W₃B₄ (space group Immm, No. 71) by WC => DOS within ~0.2 eV of EF 0.378 states/eV per atom
MgLa₄Ag₂Zn (space group R3̄m, No. 166) by LDA+SOC => DOS within ~0.2 eV of EF 1.175 states/eV per atom
Ag₂CuIn (space group P4/mmm, No. 123) by PBEsol => DOS within ~0.2 eV of EF 0.288 states/eV per atom
IrNiCu₂ (space group C2/m, No. 12) by r2SCAN => DOS within ~0.2 eV of EF 0.900 states/eV per atom, Fermi velocity averaged over the Fermi surface 3.050 10⁵ m/s
Ga₃AlN₂As₂ (space group Pm, No. 6), -1% (001) biaxial strain by MS0 => DOS within ~0.2 eV of EF 0.026 states/eV per atom
Nb6FeBi2 (space group P-62m) by r2SCAN+rVV10 => DOS within ~0.2 eV of EF 0.717 states/eV per atom
Cd₇Cu (space group Fmmm, No. 69), lattice parameters set to Ag₇Cu values by HSE06 => DOS within ~0.2 eV of EF 0.274 states/eV per atom
Sc4AuAg2Cd (space group R-3m) by LDA => DOS within ~0.2 eV of EF 0.959 states/eV per atom
HfMoN₂ (space group P6̄m2, No. 187), at a pressure of 12 GPa by LDA => DOS within ~0.2 eV of EF 0.357 states/eV per atom
CaCu₂O₃ (space group Cmmm, No. 65) by r2SCAN => DOS within ~0.2 eV of EF 0.322 states/eV per atom
ScNi4Zn (space group F-43m) by r2SCAN => DOS within ~0.2 eV of EF 0.583 states/eV per atom
RhCo3 (space group P-6m2), on the lattice of FeCo3 by HSE06 => DOS within ~0.2 eV of EF 0.405 states/eV per atom, spin polarization near the Fermi level -33.04 %, largest local magnetic moment (spin contribution) 2.119 Bohr magnetons
La₂Co₂Pb (space group R3̄m, No. 166) by HSE06 => DOS within ~0.2 eV of EF 0.625 states/eV per atom
Y₃CuAg₂Sn₃ (space group P6̄2m, No. 189) by r2SCAN => DOS within ~0.2 eV of EF 0.572 states/eV per atom
Ta (space group Im-3m) by r2SCAN+rVV10 => DOS within ~0.2 eV of EF 1.272 states/eV per atom, Fermi velocity averaged over the Fermi surface 6.166 10⁵ m/s
Sc₅RuAg₄ (space group P4/mmm, No. 123) by PBEsol => DOS within ~0.2 eV of EF 0.810 states/eV per atom, arithmetic mean of the Voigt and Reuss shear moduli 40.36 GPa, polycrystalline Young's modulus (Hill) 107.0 GPa, C11 153.8 GPa, C12 73.53 GPa, C13 83.76 GPa
Ca₂Li₅Al₂ (space group P4/mmm, No. 123) by HSE06 (remark: doubtful) => DOS within ~0.2 eV of EF 0.442 states/eV per atom
Nb₅Pd (space group P4/mmm, No. 123) by v2-sregTM => DOS within ~0.2 eV of EF 1.081 states/eV per atom
Pd₆AuIn₂ (space group C2/m, No. 12) by MS-B86bl => DOS within ~0.2 eV of EF 0.428 states/eV per atom
Pb₂H₃Br (space group P3̄m1, No. 164) by vdW-DF-cx+U+SOC => DOS within ~0.2 eV of EF 0.064 states/eV per atom
Co3PtAl4 (space group Pmmm) by HSE06 (remark: doubtful: a missing or small moment may come from starting with too little spin, or none) => DOS within ~0.2 eV of EF 0.238 states/eV per atom
LaAgSbF (space group P4/nmm, No. 129), lattice parameters set to LaAgAsF values by PBEsol => DOS within ~0.2 eV of EF 0.052 states/eV per atom
CoNi₂Li (space group P4/mmm, No. 123) by PBEsol => DOS within ~0.2 eV of EF 0.787 states/eV per atom, Fermi velocity averaged over the Fermi surface 3.197 10⁵ m/s, spin polarization near the Fermi level -56.33 %, arithmetic mean of the Voigt and Reuss shear moduli 64.57 GPa, polycrystalline Young's modulus (Hill) 162.3 GPa, C11 265.2 GPa
CaLaIrZn (space group Amm2, No. 38), under uniaxial strain of -1.5% in the [001] direction by PBEsol => DOS within ~0.2 eV of EF 0.680 states/eV per atom, Fermi velocity averaged over the Fermi surface 3.569 10⁵ m/s, elastic strain energy 0.946 meV/atom, σ (uniaxial, tension positive) -0.977 GPa
CoNi₂Hg (space group P4/mmm, No. 123) by LDA => DOS within ~0.2 eV of EF 1.082 states/eV per atom, Fermi velocity averaged over the Fermi surface 2.507 10⁵ m/s, spin polarization near the Fermi level -65.21 %, largest local magnetic moment (spin contribution) 1.726 Bohr magnetons
Ru3Ge (space group P63/mmc) by PBEsol+SOC => DOS within ~0.2 eV of EF 1.505 states/eV per atom
PtPd₃Ni₄ (space group I4/mmm, No. 139) by vdW-DF-cx => DOS within ~0.2 eV of EF 1.597 states/eV per atom, spin polarization near the Fermi level -69.75 %, largest local magnetic moment (spin contribution) 0.758 Bohr magnetons
V2MoSe2Te4 (space group P3m1), on the lattice of Nb2MoSe2Te4 by vdW-DF-C09 => DOS within ~0.2 eV of EF 0.229 states/eV per atom, spin polarization near the Fermi level -7.69 %, largest local magnetic moment (spin contribution) 1.080 Bohr magnetons
MgCdPt₄Ga₂ (space group Cmmm, No. 65) by LDA (VWN) => DOS within ~0.2 eV of EF 0.261 states/eV per atom
PtCu₂ (space group C2/m, No. 12), at a pressure of 16 GPa by HSE06 => DOS within ~0.2 eV of EF 0.265 states/eV per atom
Ge₂TeSe₆ (space group P3̄1m, No. 162) by rev-vdW-DF2 => DOS within ~0.2 eV of EF 0.215 states/eV per atom
V₂ReS₄Se₂ (space group P3m1, No. 156) by v2-sregTM => DOS within ~0.2 eV of EF 0.598 states/eV per atom, spin polarization near the Fermi level -30.28 %, largest local magnetic moment (spin contribution) 0.849 Bohr magnetons